According to r2SCAN, Np₂PdBaS₄ (Cmcm) has a minimum palladium–sulfur bond distance d_min of 2.47 Å, a minimum neptunium–sulfur bond distance d_min of 2.77 Å and a minimum barium–sulfur bond distance d_min of 3.06 Å.
At the r2SCAN level, NASICON-type NaHf₂As₃O₁₂ shows a minimum arsenic–oxygen bond distance d_min of 1.67 Å, a minimum hafnium–oxygen bond distance d_min of 2.03 Å and a minimum sodium–oxygen bond distance d_min of 2.49 Å.